First-principles data

[WC] TiMo (Pm-3m): K_0 = 185 GPa
[PET-OMat-S (machine-learned potential)] RuAl2 (I4/mmm): K_0 = 167 GPa